Computed values

Al8As7P [P3m1]
functional: SevenNet-l3i5 (machine-learned potential)
longitudinal sound speed in the polycrystalline material: 5.655 km/s
S-wave velocity of the polycrystalline material: 3.033 km/s
Debye temperature ΘD from the average sound velocity: 353.9 K

zinc blende AlAs
functional: PET-OMat-S+D3(BJ) (machine-learned potential)
longitudinal sound speed in the polycrystalline material: 5.822 km/s
S-wave velocity of the polycrystalline material: 3.265 km/s
Debye temperature ΘD from the average sound velocity: 381.6 K
measured: longitudinal speed of sound = 5.7 km/s (approximate, derived from GaAs/AlAs superlattice line frequencies with elastic model, along growth axis, Raman folded acoustic phonons), Debye temperature = 417 K (cubic, 300 K)

Al3InP2AsSb [Pmm2]
functional: PBE
longitudinal sound speed in the polycrystalline material: 5.420 km/s
S-wave velocity of the polycrystalline material: 3.071 km/s
Debye temperature ΘD from the average sound velocity: 347.6 K

fcc Al
functional: optB88-vdW
longitudinal sound speed in the polycrystalline material: 5.702 km/s
S-wave velocity of the polycrystalline material: 2.413 km/s
Debye temperature ΘD from the average sound velocity: 317.5 K
measured: longitudinal speed of sound = 6300 m/s, or 6.3 km/s (293 K), transverse speed of sound = 3000 m/s, Debye temperature = 385 K (calorimetric, Debye fit near T = 0.3 theta)

CsRbBrI [I4/mmm]
functional: PBEsol
longitudinal sound speed in the polycrystalline material: 2.363 km/s
S-wave velocity of the polycrystalline material: 1.311 km/s
Debye temperature ΘD from the average sound velocity: 127.1 K

K3RbH4 [Pm-3m]
functional: PBE
longitudinal sound speed in the polycrystalline material: 3.934 km/s
S-wave velocity of the polycrystalline material: 2.408 km/s
Debye temperature ΘD from the average sound velocity: 272.6 K

zinc-blende CdS [F-43m]
functional: PBEsol
longitudinal sound speed in the polycrystalline material: 4.188 km/s
S-wave velocity of the polycrystalline material: 1.904 km/s
Debye temperature ΘD from the average sound velocity: 219.0 K
measured: CdS (P63mc): longitudinal speed of sound = 4.47 km/s, transverse speed of sound = 1.79 km/s, Debye temperature = 215 K (from elastic constants, low-temperature limit, T = 0)

Mg2Zn2S3Te [Amm2]
functional: PBE
longitudinal sound speed in the polycrystalline material: 4.856 km/s
S-wave velocity of the polycrystalline material: 2.510 km/s
Debye temperature ΘD from the average sound velocity: 290.1 K